First-principles data

Ge₄Se₇O (P1) | HSE06 | formation energy: -0.40 eV per atom